zinc-blende GaAs in F$\bar{4}$3m, V$_{\mathrm{Ga}}$–Si$_{\mathrm{As}}$ complex, -2 charge state, C_3v configuration
functional: PBEsol at r²SCAN's lattice
mean Si–Ga distance over 3 neighbors of the defect Si atom in a 64-site cell with one k-point: 2.408 Å